First-principles data

Within PBEsol, SnTi3C2Se2 [P3m1] (at 6 GPa) is found to have a cell volume per atom of 14 A^3/atom. W2N3 (tungsten nitride) [P63/mmc, No. 194] was studied in optB86b-vdW, where its cell volume per atom equals 11 A^3/atom. Within r2SCAN, In6AlN7 (indium aluminum nitride) [I4/mmm, No. 139] is found to have a cell volume per atom of 12 A^3/atom. Within r2SCAN, MgNi4Sb2 [R-3m] is found to have a cell volume per atom of 16 A^3/atom. Within r²SCAN+rVV10, fcc Ar [Fm-3m, No. 225] is found to have a cell volume per atom of 34 A^3/atom. Sr4Zr3O10 (strontium zirconium oxide) [I4/mmm, No. 139] (uniaxially strained by +2% along [100]) was studied in PBEsol, where its cell volume per atom equals 15 A^3/atom. CdBiAsO5 [P-1] was studied in HSE06, where its cell volume per atom equals 15 A^3/atom. Within SevenNet-0 (machine-learned potential), VCu2Ge [I4/mmm] (-2% uniaxial strain along [110]) is found to have a cell volume per atom of 13 A^3/atom.